compound; case; functional; remark; C_Q(¹⁷O) [MHz]; η (EFG)
a-In–Ga–Zn–O with cation ratio In:Ga:Zn = 5:1:3; O atom (bonded to 1 In and 3 Zn at 1.92 to 2.25 Å), defect-free quenched configuration #3; r²SCAN; "such values missed their lab check; a learned potential made the glass"; 2.99; 0.86